Computed values

* diamond-cubic Ge (Fd-3m), interstitial Au, charge +1: r2SCAN Au–Ge distance to the 6 nearest Ge neighbors 2.55 Å